DFT results

crystal & space group & case & theory & lattice parameter along the a axis [Å] & c lattice constant [Å] & mean distance between the dopant and its 4 nearest neighbours [Å] & per-atom volume change ΔV/V_0 [%] \\
\hline
Ga2Te5 (digallium pentatelluride) & I4/m & Zn incorporated on the Te sublattice (4-fold site), sublattice concentration 1/20 & r2SCAN meta-GGA & 8.134 & 6.900 & 2.838 & -0.685 \\